First-principles data

Task: estimate the r2SCAN+D3(BJ)-ATM result for Li2InGaS3Se (P1) (remark: doubtful: it includes the strain energy of another functional's geometry).
Answer: excess enthalpy over a mechanical mixture of C2 Li$_{2}$In$_{2}$S$_{3}$Se and C2 Li$_{2}$Ga$_{2}$S$_{3}$Se 1.490 meV/atom